Simulation summary

Formula, Space group, System, Theory, Result
In-Cu-Sn compound InCuSn2, P-6m2, -, DFT (PBE), enthalpy of formation 0.1 eV per atom
lanthanum copper sulfide LaCuS2, P21/c, uniaxial strain ∥ [010]: -1%, HSE06 hybrid DFT, computed band gap 2.3 eV